DFT results

Calculations on RbTlGeS3 (C2/m) with r2SCAN with spin–orbit coupling yield a r2SCAN gap with the coupling of 2.04 eV.
With r2SCAN+rVV10 shifted to the HSE06 gap, we obtain for BaCuScTe2Se (Cmcm) a refractive index at long wavelengths of 2.92, an electronic permittivity of 8.52, a refractive index at 589 nm of 3.38, a birefringence at long wavelengths of 0.139, a birefringence at 589 nm of 0.156 and an onset of direct absorption at 1 per μm of 1.53 eV.
Calculations on Tl2TiF6 (P-3m1) with r2SCAN with spin–orbit coupling yield a r2SCAN gap with the coupling of 4.11 eV.
Calculations on ordered Na0.5Li0.5CaCl3 (R3) with r2SCAN with spin–orbit coupling yield a valence spin splitting of 0.00 meV and a conduction spin splitting of 0.00 meV.
Calculations on Mg2NiIn2 (Ibam) with r2SCAN meta-GGA yield a mean Bader basin volume (Mg) of 8.3 Å³, a mean Bader basin volume (Ni) of 20.8 Å³ and a mean Bader basin volume (In) of 32.1 Å³.
With r2SCAN meta-GGA, we obtain for YCo4Sn4Ge2 (I-42m) a states at Fermi level with spin-orbit coupling of 0.41 per eV per atom.
Calculations on Ag4In3Sn2 (C2/m) with r2SCAN meta-GGA yield a shear modulus of 11.5 GPa, a Young's modulus of 32.4 GPa, a Poisson ratio of 0.41, a density of 8.09 g/cm³, a hydrostatic bulk modulus of 56.5 GPa and a universal anisotropy index of 1.2.
With r2SCAN+U, we obtain for Sr3CoTaO7 (Fmm2) a sizes of spin moments (with spin-orbit coupling, Co) of 2.91 μB.